Within r2SCAN ΔSCF on r2SCAN+rVV10 geometries, a Cl atom (bonded to Si; one of 5 alike) of intact adsorbed Si2Cl6 on (2×2)-O_fcc/Ir(111) at θ_O = 0.25 (coverage 0.98 per nm²) (remark: not checked against measurements; at best metastable, as a reacted form is lower; a charge-transfer final state, so the main line may lie higher) is found to have a core-level Cl 2p3/2 binding-energy shift (relative to Cl bonded to Si in gaseous Si2Cl6, after adding the adsorbate-free surface's work function) of -0.88 eV and a final-state (screening) part of the Cl 2p3/2 shift (relative to Cl bonded to Si in gaseous Si2Cl6, after adding the adsorbate-free surface's work function) of -1.36 eV.